Computed values

With rev-vdW-DF2, we obtain for trigonal Mg3LuSc2 (P-3m1, No. 164) (remark: doubtful: the cell isn't fully relaxed) a computed E_gap of 0.00 eV.
With DFT-PBEsol, we obtain for zinc blende AlP (-1.6% (110) biaxial strain) a computed E_gap of 1.22 eV. As measured, unstrained AlP (zinc blende, F-43m) has a band gap of 2.43 eV (298 K).